r2SCAN+rVV10 run on FrRb2H3 (space group P-3m1) finished: energy separation between the two highest valence bands = 0.60 eV
HSE06 run on LiP5 (space group Pna2_1) finished: calculated energy band gap = 1.98 eV
r2SCAN+U run on KNaNpCl6 (space group P-31c) finished: number of 3p electrons per potassium atom in filled states = 6.0, band center ε_3p − E_VBM of occupied K states = -11.46 eV, number of 6d electrons per neptunium atom in filled states = 2.1, number of 5f electrons per neptunium atom in filled states = 3.8, band center ε_5f − E_VBM of occupied Np states = -0.73 eV, number of 3p electrons per chlorine atom in filled states = 5.4
r²SCAN run on Hf2NbNi (space group P4/mmm) finished: calculated energy band gap = 0.00 eV